Calculated properties

C4H6O7Sr (P21, #4) by HSE06 → ε_inf 2.40, refr. index 1.55, Δn 0.027, sub-bandgap reflectance 0.047, αe 13.4 Å³ per formula unit
O3-lithium chromium oxide by HSE06 → ε_inf 4.14, refr. index 2.03, Δn 0.326, sub-bandgap reflectance 0.116, αe 4.26 Å³ per formula unit
potassium phosphide (K3P) (P63/mmc, #194) by r2SCAN and r2SCAN+rVV10 → ε_inf 5.80, ionic contribution to the dielectric constant 6.04, refr. index 2.41, Δn 0.176, sub-bandgap reflectance 0.171, αe 20.1 Å³ per formula unit
SbPO4 (P21/m) by HSE06 → ε_inf 3.40, refr. index 1.84, Δn 0.156, sub-bandgap reflectance 0.088, αe 8.56 Å³ per formula unit